First-principles data

With r2SCAN molecular dynamics, we obtain for the recoil ejection of Cl from the surface of Mo(110), with half a layer of O in threefold hollows (2×1), then modified (added Cl: 3.6 per nm²) (1.12 nm² slab at 0 K, outermost Cl with 3 bonds to substrate Mo, launched at 4.289 eV along the outward normal, single run) a maximum restoring force F_max on Cl of 2.22 eV/Å, a Cl height change z − z0 at the peak restoring force of 0.68 Å, an ejection angle from the surface normal as the Cl clears the surface of 1 °, a lateral kinetic energy of the Cl atom as it clears the surface of 0.00 eV, a lattice kinetic energy as the departing Cl atom clears the slab of 0.11 eV and a maximum atomic displacement in the slab as the Cl atom clears the surface of 0.12 Å.